Calculated properties

[LAK + Boltzmann transport with a constant mean free path] Ge2 Li1 Sr1 [Pnma], r2SCAN-relaxed structure, b < a < c (remark: the same calculation in r2SCAN missed its lab check; so anisotropic that a polycrystal's value can lie far from the mean): apparent carrier conc. n_Hall at 295 K (from magnitude of avg. RH) = 1.87 ×10²² cm⁻³, μ_Hall/ℓ (T = 295 K, MFP ℓ in nm) = 1.04 cm² V⁻¹ s⁻¹